DFT results

rhombohedral MgHgSeS (space group R3m, #160) was studied in DFT-r2SCAN, where its RMS displacement per Cartesian direction of Mg atoms at 0 K equals 6.2 pm, its RMS displacement per Cartesian direction of Mg atoms at 300 K equals 13.0 pm, its RMS displacement per Cartesian direction of S atoms at 0 K equals 5.6 pm, its RMS displacement per Cartesian direction of S atoms at 300 K equals 12.4 pm, its RMS displacement per Cartesian direction of Se atoms at 0 K equals 4.7 pm and its RMS displacement per Cartesian direction of Se atoms at 300 K equals 15.6 pm.
Within DFT-r2SCAN, tetragonal strontium magnesium tungstate (Sr2MgWO6) (space group I4/m, #87) is found to have an RMS displacement per Cartesian direction of W atoms at 0 K of 2.6 pm and an RMS displacement per Cartesian direction of W atoms at 300 K of 5.3 pm.
GeSiO4 (space group I-4) was studied in DFT-r2SCAN, where its RMS displacement per Cartesian direction of O atoms at 0 K equals 6.1 pm, its RMS displacement per Cartesian direction of O atoms at 300 K equals 11.1 pm, its RMS displacement per Cartesian direction of Si atoms at 0 K equals 4.3 pm, its RMS displacement per Cartesian direction of Si atoms at 300 K equals 8.6 pm, its RMS displacement per Cartesian direction of Ge atoms at 0 K equals 3.8 pm and its RMS displacement per Cartesian direction of Ge atoms at 300 K equals 8.6 pm.
MgCdZn2Te4 (space group I-42m) was studied in DFT-r2SCAN, where its RMS displacement per Cartesian direction of Mg atoms at 0 K equals 6.2 pm, its RMS displacement per Cartesian direction of Mg atoms at 300 K equals 13.0 pm, its RMS displacement per Cartesian direction of Zn atoms at 0 K equals 5.1 pm, its RMS displacement per Cartesian direction of Zn atoms at 300 K equals 13.1 pm, its RMS displacement per Cartesian direction of Cd atoms at 0 K equals 4.7 pm and its RMS displacement per Cartesian direction of Cd atoms at 300 K equals 13.8 pm.
tetragonal MgHg2CdSe4 (space group I-42m, #121) was studied in DFT-r2SCAN, where its RMS displacement per Cartesian direction of Hg atoms at 0 K equals 4.9 pm and its RMS displacement per Cartesian direction of Hg atoms at 300 K equals 19.5 pm.
triclinic CeHf3O8 (space group P-1, #2) was studied in DFT-r2SCAN, where its RMS displacement per Cartesian direction of O atoms at 0 K equals 5.5 pm, its RMS displacement per Cartesian direction of O atoms at 300 K equals 7.9 pm, its RMS displacement per Cartesian direction of Ce atoms at 0 K equals 2.9 pm, its RMS displacement per Cartesian direction of Ce atoms at 300 K equals 6.0 pm, its RMS displacement per Cartesian direction of Hf atoms at 0 K equals 2.8 pm and its RMS displacement per Cartesian direction of Hf atoms at 300 K equals 5.8 pm.
Within DFT-r2SCAN, trigonal ordered Mg0.5Hg0.5S (space group P3m1, #156) is found to have an RMS displacement per Cartesian direction of Mg atoms at 0 K of 6.1 pm, an RMS displacement per Cartesian direction of Mg atoms at 300 K of 12.8 pm, an RMS displacement per Cartesian direction of S atoms at 0 K of 5.5 pm, an RMS displacement per Cartesian direction of S atoms at 300 K of 13.1 pm, an RMS displacement per Cartesian direction of Hg atoms at 0 K of 4.8 pm and an RMS displacement per Cartesian direction of Hg atoms at 300 K of 18.4 pm.